1. baddeleyite-type HfO2, complex formed by zirconium substituting for hafnium and calcium substituting for hafnium, charge -1, spin 1/2, about C1 symmetry, nucleus: Hf with 7 O at 1.97 to 2.27 Å, 2.12 Å from the atom with the most spin: r2SCAN on HSE06 geometries (remark: this charge is never the stable one; the isotropic part lacks core polarization) isotropic ¹⁷⁷Hf hyperfine coupling a -19.2 MHz, axial ¹⁷⁷Hf hyperfine coupling b (A∥ = a + 2b) 1.85 MHz